Computed values

SrCaIrZn (R3m) by r2SCAN+rVV10 -> zz component of the Ir electric-field-gradient tensor in its principal axis system 12.9 ×10²¹ V/m², asymmetry parameter η of the Ir EFG tensor 0.00, Ir NQCC (absolute value) 255 MHz, frequency of the uppermost Ir NQR line 128 MHz